Calculated properties

Task: estimate the OFR2 result for neutral interstitial Kr in La₃Se₂S (space group P-3m1, trigonal) (24-atom host supercell).
Answer: density of states within about 0.4 eV of the Fermi level 0.558 states/eV per atom

Q: What does MS2 give for neutral interstitial O in Hf₃ZrCN₃ (space group Pm-3m, cubic) (32-atom host supercell)?
A: The density of states within about 0.4 eV of the Fermi level is 0.231 states/eV per atom.

Q: What does DFT (r2SCAN) give for a neutral vacancy on the Zn sublattice in Y₃PdZn₂ (space group P4/mmm, tetragonal) (24-atom host supercell)?
A: The density of states within about 0.4 eV of the Fermi level is 0.688 states/eV per atom.

Task: estimate the r2SCAN-L result for Zr₂O (space group P-3m1, trigonal).
Answer: density of states within about 0.4 eV of the Fermi level 0.351 states/eV per atom